Computed values

formula & space group & system & functional & remark & result \\
\hline
adsorbate-free Si(001)-(2x1) & - & band of the scissor of GeH2 bonded to C and Si (mixed with the rock of CH3 bonded to Ge; one mode per cell) at the reacting site after the step GeH3CH3(g) → GeH2CH3* + H* (at the two atoms of one dimer (bare Si and bare Si)), simulation cell of 2.4 nm² & PBEsol & not checked against measurements; the product may have lower forms; rough, from few k-points & infrared intensity (per cell, summed over both in-plane directions) 59 km/mol \\
diffusion of the pair of substitutional Sb and a vacancy on Si sites along the Σ11 (113)[1-10] symmetric tilt grain boundary in fluorite CoSi2 & - & - & PBEsol & not checked against measurements & segregation energy from the same defect in bulk CoSi2 (negative if bound) -2.45 eV \\
amorphous mixed oxide of indium, gallium and zinc in the atomic proportions 2:1:3 & - & O atom (bonded to 1 In and 2 Ga; 1.88 Å from the defect) at interstitial H (charge +1; as a hydroxyl; nearest metals Zn at 2.6 Å, Ga at 2.8 Å, In at 2.8 Å, In at 2.8 Å and Ga at 2.9 Å) & HSE06 on r²SCAN geometries & such values missed their lab check; a learned potential made the glass; includes a lasting rearrangement of the glass & quadrupole coupling C_Q of ¹⁷O 4.45 MHz \\
zirconium disilicide (ZrSi2) & Cmcm, no. 63 & nickel dopant on a zirconium site & PBEsol on r²SCAN geometries & not checked against measurements & solution energy (against bulk Ni and bulk Zr) 2.88 eV \\
amorphous InGaO_x (In/Ga = 1/1) & - & In atom (neighbours O at 2.15, 2.15, 2.16, 2.26, 2.30 and 2.37 Å; nearest metal Ga at 3.04 Å; 3.56 Å from the defect) at interstitial H (charge +1; as a hydroxyl; nearest metals Ga at 2.4 Å, Ga at 2.4 Å, In at 2.8 Å, In at 2.9 Å and Ga at 3.0 Å) & r2SCAN & such values missed their lab check, which had only other elements; a learned potential made the glass; includes a lasting rearrangement of the glass & quadrupole coupling C_Q of ¹¹⁵In 132 MHz; field-gradient asymmetry η 0.83 \\
a-InGaZnO4 with OH coverage of 6.9 nm⁻² & - & F atom (in a molecule with no bond to the surface; bonded to Cl) of intact adsorbed ClF3, adsorbate coverage of 0.86 per nm² & r²SCAN+rVV10 & one small patch, and a learned potential made the glass; the surface is metastable, as it has a lower form; at best metastable, as a reacted form is lower & bond length F-Cl 1.88 Å; height above the adsorbate-free surface's top heavy atom -0.2 Å \\
fivefold site of GaF3(01-12) & - & reaction Ga* + 3 F* + 3 iPrOH(g) → Ga vacancy + Ga(OiPr)3(g) + 3 HF(g) at a top Ga atom (originally bonded to 5 F), cell area 2.01 nm² & ωB97M-V//r²SCAN+rVV10 & r2SCAN+rVV10 missed its lab check on which materials etch & overall reaction energy per atom removed 5.20 eV \\
substitutional Al on a Mo site at the tetragonal MoSi2(110)/bilayer-graphene coincidence interface & - & a single solute atom per 0.71 nm², 4:13 in-plane cell ratio, misoriented by 13.9°, graphene strained 2.1%/1.8% & RPBE+D4 & not checked against measurements; an idealized interface, with no sites tried inside the graphene & segregation energy from a substitutional site in bulk MoSi2 (negative if bound) (most stable site) -2.85 eV \\
the aqueous cleavage of the Si-Si bond of Si(SiH3)F2-SiH3 (a cluster model of silicon) by HF2⁻ & - & 1 further explicit water, etchant at 1 mol/L, associative path & LC-ωPBE-D3(BJ)/SMD//B3LYP-D4 & this method missed its lab check; the change with temperature is unreliable; with so few waters the barrier may be far off & log10 of the Eyring rate per bond in s⁻¹ (80 °C, 1 mol/L of etchant) 0.0 \\
amorphous InZnO_x (In/Zn = 1/2) & - & In atom (bonded to 6 O; 3.99 Å from the defect) at an O vacancy holding one H (charge -1; as H on metal; the missing O was bonded to 3 In and 1 Zn; nearest metals In at 2.2 Å, In at 2.2 Å, Zn at 2.3 Å, In at 2.3 Å and In at 3.1 Å) & HSE06 on r²SCAN geometries & such values missed their lab check, which had only other elements; a learned potential made the glass; it may ionize in a larger cell; metals trap two of the electrons, and in HSE06 such forms are almost never as stable as charge +1 & quadrupole coupling C_Q of ¹¹⁵In -179 MHz \\
gas-phase dissociative ionization e⁻ + TeH(NHtBu) → TeH + NHtBu⁺ (rearranged) + 2 e⁻ & - & - & PBE0-D3(BJ)//ωB97X-D3(BJ) & not checked against measurements & thermochemical threshold energy at 0 K 6.84 eV \\
zinc-blende GaAs & F-43m & Ga on As's site next to S on As's site, in its lowest form at each charge & HSE06 & - & change in formation energy at a hydrostatic volume change of -1.5% (charge -1, Fermi level at the valence band top) 18 meV; change in formation energy at a hydrostatic volume change of +1.5% (charge -1, Fermi level at the valence band top) -22 meV; change in formation energy at -2% biaxial strain in the (001) plane in the most favourable orientation (charge -1, Fermi level at the valence band top) -84 meV; change in formation energy at +2% biaxial strain in the (001) plane in the most favourable orientation (charge -1, Fermi level at the valence band top) -193 meV; change in formation energy at -1% strain under uniaxial stress along [110] in the most favourable orientation (charge -1, Fermi level at the valence band top) -60 meV; change in formation energy at +1% strain under uniaxial stress along [110] in the most favourable orientation (charge -1, Fermi level at the valence band top) -49 meV \\
hafnium oxide (HfO2) & Pca2_1, no. 29 & interstitial hydrogen atom paired with an oxygen self-interstitial, charge -3, C1 symmetry, local vibrational mode: the highest of 4 & r2SCAN & - & isotope shift of the harmonic wavenumber (D in place of the defect's H) -486.2 cm-1; harmonic H/D wavenumber ratio (D in place of the defect's H) 1.402 \\
GeO2/Ge(110) stack & - & O atom (bonded to 2 Ge at 1.74 to 1.77 Å with an angle of 132°; 3.3 Å from the defect's centre; 0.6 Å into the amorphous GeO2 from the interface) at a Ge dangling bond (backed by three Ge) (charge 0; spin moment 1 μB; 0.9 Å into the Ge from the interface) in a stack & r²SCAN ΔSCF on HSE06 geometries & atoms' shifts narrowly missed their lab check; one small model of the interface; the mean of any spin-split line & core-level O 1s binding-energy shift (relative to the mean line inside the amorphous GeO2 without the defect) -1.07 eV \\
H3PO4-assisted hydrolysis of the Ge–Ge bond in the germanium cluster model Ge(OH)3-GeH3 in aqueous solution & - & 3 additional explicit water molecules, 1 M etchant, associative mechanism & ωB97M-V/SMD//B3LYP-D4 & this method missed its lab check & Gibbs energy of the reactant complex relative to the separated reactants (25 °C) 22.4 kJ/mol; Gibbs energy of the first intermediate relative to the separated reactants (adduct, 25 °C) 47.2 kJ/mol; Gibbs energy of the second transition state relative to the separated reactants (Ge-O forms and H transfer, 25 °C) 100.0 kJ/mol; Gibbs energy of the second intermediate relative to the separated reactants (adduct, 25 °C) 95.8 kJ/mol; Gibbs energy of the third transition state relative to the separated reactants (Ge-O breaks, 25 °C) 117.7 kJ/mol; Gibbs energy of the third intermediate relative to the separated reactants (adduct, 25 °C) 53.8 kJ/mol \\
(0001) LaF3 & - & ligand transfer F* + AlCl2(CH3) → Cl* + AlFCl(CH3), which hands Cl to a top La atom (originally bonded to 9 F), cell area 1.33 nm² & HSE06-D3(BJ)//r²SCAN+rVV10 & r2SCAN+rVV10 missed its lab check on barriers; a higher saddle may lie on the way; a lower path may exist; other bonds change too & activation barrier (from the adsorbed state) 0.88 eV; transition-state energy (relative to the separated reactants) -1.44 eV; reverse barrier (from the adsorbed products) 1.47 eV; overall barrier (largest rise from any state to a later one, desorption included) 2.49 eV \\